When a C-on-O substitution (C$_{O}$) in baddeleyite-type HfO$_2$ (O site with 3 Hf ligands, mean bond length 2.08 Å, net spin moment 1 μB when the charge is +1 and 0 μB when it is 0, metastable geometry at charge 0) is calculated with r²SCAN (remark: it has rearranged away from the named sites; one charge is never the lowest (negative U); such energies were too low in their lab check), the vertical PL energy, conduction band electron captured by the defect at q = +1 is 0.67 eV and the Franck-Condon photoionization energy for electron release from charge 0 is 3.33 eV.